Calculated properties

Task: estimate the r2SCAN meta-GGA result for tetragonal NH4AgCl3 (P-4m2, tetragonal).
Answer: real part of the relative permittivity at 633 nm -0.85 and Im(ε) at 633 nm 1.2